fluorinated monoclinic HfO2(-111), with 18.3 F per nm², one impact of a neutral 25 eV Xe atom, incident along the normal, on a line that passes 1.14 Å from F 1.0 Å above the top and 1.30 Å from Hf 0.5 Å below the top, slab at 0 K by r²SCAN molecular dynamics (remark: not checked against measurements; one trajectory, not a mean) → Xe reflection angle (from the surface normal) 17 degrees, angle between the incoming and outgoing velocity vectors of the reflected xenon 163 degrees